{"compound": "La4AuGeO", "space_group": "Cmcm, No. 63", "method": "r²SCAN", "formation energy from the elements [eV/atom]": -1.41}